Calculated properties

Formula, Space group, System, measured, Functional, Remark, Result
(100)-oriented TaMo₆ surface, I4/mmm, 4.7 Å slab, -, DFT-PBEsol, -, E_surf 3.65 J m-2
Ti₂PdAl₈, P4/mmm, "Ti_Pd[0] defect, 44-atom supercell, referenced to the pure elements", -, DFT-PBEsol, doubtful, ΔE_f 2.76 eV
CaV₂O₆, C2/m, "W_V defect, 1-in-6 replacement", -, DFT-HSE06, -, computed largest eigenvalue gap in the neighborhood of the Fermi level 3.221 eV; computed ε(lowest unoccupied) − ε(highest occupied) 0.713 eV; total spin moment per cell 1 μ_B; largest local spin magnetic moment μ_spin 0.528 μ_B
(0001)-oriented La₂O₃ surface, R3̄c, 10.3 Å slab, La2O3 (P-3m1): electron affinity 1.9 eV, MGGAC, -, EA 0.39 eV
AgSn₄, C2/m, "V_Sn[0] defect, 30 atoms/cell", -, DFT-r2SCAN, -, density of states within about 0.4 eV of the Fermi energy 0.415 states/eV per atom
In4S5Br, -, "sheet, far pair", -, DFT-PBEsol, doubtful: the reference from which the result counts may be unsound, pair binding energy (negative = bound) 0.099 eV
Ga₆AlN₂P₅, Cm, "Ge_Ga defect (site 3 of 6), 1-in-12 replacement", -, DFT-r2SCAN, -, lattice parameter a 12.03 Å; b-axis lattice constant 3.700 Å; length of lattice vector c 10.98 Å; average nearest-neighbor distance at the 4-coordinate dopant site 2.328 Å; ΔV_atom/V_atom 0.431 %
ScRuGa, P-62m, "neutral Sc-on-Ru antisite, 27-atom cell, from the pure elements", -, rev-vdW-DF2, doubtful: it includes the strain energy of another functional's geometry, ΔE_f 0.83 eV